Simulation summary

Compound; Symmetry; Case; Method; ΔEf [eV]
TiHf3C3N; R3m; neutral Hf vacancy (site 1 of 3), 32-atom cell, from the pure elements; DFT (PBE); 8.5